Compound & Symmetry & Functional & Remark & Maximum atomic magnetic moment μ$_{max}$ [μ_B] & J$_{s}$ [T] & Unsigned degree of spin polarisation at E$_{F}$ [%] \\
\hline
GdV & C2/c, monoclinic & DFT (r2SCAN) & the magnetic order is undecided & 7.60 & 1.55 & 7 \\